Calculated properties

monoclinic Ge₂TeSe₄S₂ in C2 by rVV10 -> E_f -0.1 eV per atom